Computed values

[r2SCAN shifted to the HSE06 gap] UTa2O8 (C2/m): E_onset (direct absorption, α = 1/μm) = 4.06 eV, calculated blueshift of the absorption onset from the bandgap = 0.04 eV, E_onset (direct absorption, α = 10/μm) = 4.30 eV, optical absorption coefficient for vertical transitions at a wavelength of 589 nm = 0.00 per μm, ideal solar cell efficiency for a 0.5 μm thick absorber with direct absorption only = 0.0 %
[r2SCAN shifted to the HSE06 gap] ZnAl2GeN4 (I-42m): E_onset (direct absorption, α = 1/μm) = 4.25 eV, calculated blueshift of the absorption onset from the bandgap = 0.02 eV, E_onset (direct absorption, α = 10/μm) = 5.07 eV, optical absorption coefficient for vertical transitions at a wavelength of 589 nm = 0.00 per μm, ideal solar cell efficiency for a 0.5 μm thick absorber with direct absorption only = 0.0 %